Calculated properties

rutile GeO2 (P42/mnm), Ir substituting for Ge, 1 in 8 by DFT-HSE06 → calculated gap between filled and empty levels 1.655 eV, net spin moment of the cell 1 μB, largest spin moment on one atom 0.574 μB
Pb8S3Se4Te (P4/mmm, #123), chlorine-on-selenium substitution (site 2 of 2), 1 out of 8 by DFT-PBEsol → calculated gap between filled and empty levels 0.000 eV
Tl2SnTe5 (Fmmm, #69), antimony-on-tellurium substitution (4-fold site), 1 out of 20 by DFT-HSE06 (remark: doubtful: the moment doesn't fit the electron count, so bands are partly filled on this k-mesh) → calculated gap between filled and empty levels 0.000 eV, net spin moment of the cell 0.521 μB, largest spin moment on one atom 0.220 μB
Hg2Zn2SeTe3 (Pm, #6), neutral zinc monovacancy (site 2 of 4), supercell of 32 atoms by DFT-PBEsol → calculated gap between filled and empty levels 0.000 eV